W(110) (clean surface), reaction CHO2* + H2 → HCOOH + H* at a full inhibitor layer of HCOOH (bound by HCOOH → CHO2* + ½ H2; 7.4 per nm²), cell footprint 1.48 nm², gas pressure set to 10 Pa; transition-state theory on rev-vdW-DF2//r²SCAN+rVV10 (remark: r2SCAN+rVV10 missed its lab check on layers' densities and losses; a higher saddle may lie on the way); Arrhenius activation energy of the reaction from the adsorbed state (250 °C): 0.92 eV; log10 of the rate constant of the reaction from the adsorbed state in s⁻¹ (250 °C): 2.8; log10 of the reverse rate constant in s⁻¹ (250 °C): 12.9; log10 of the reaction probability per collision (250 °C): -15.2
TiN(100) (clean surface), reaction [C4H10N]* + Mo(CO)6 → [C4H10N]Mo(CO)5* + CO at a full inhibitor layer of butylamine (bound by BuNH2 → C4H10N* + ½ H2; 5.6 per nm²), cell footprint 1.78 nm², gas pressure set to 10 Pa; transition-state theory on rev-vdW-DF2//r²SCAN+rVV10 (remark: not checked against measurements; from a constrained structure, not a true saddle; its electronic state is in doubt; with estimated vibrations); Arrhenius activation energy of the reaction from the adsorbed state (250 °C): 4.06 eV; log10 of the rate constant of the reaction from the adsorbed state in s⁻¹ (250 °C): -28.5